Crystal & System & Functional & Remark & NQCC C_Q for ¹⁷O [MHz] \\
\hline
amorphous InGaZnO4 of low density (5.24 g/cm³) & O atom (bonded to 1 In, 1 Ga and 1 Zn at 1.83 to 2.10 Å), defect-free, quenched sample 1 & HSE06 on r2SCAN geometries & such values missed their lab check; a learned potential made the glass & 5.68 \\